Cl-covered Si(001)-2×1, reaction H2(g) + Cl* → H* + HCl(g) (exchange with a surface group; the two bonds swap partners) at a surface Si atom, 2.36 nm² cell; r2SCAN+rVV10; zero-point correction to the activation barrier (from the adsorbed state): 0.05 eV; zero-point correction to the transition-state energy (relative to the separated reactants): 0.08 eV; zero-point correction to the adsorption energy before reaction: 0.03 eV; zero-point correction to the reaction energy (from the separated reactants to the separated products): 0.08 eV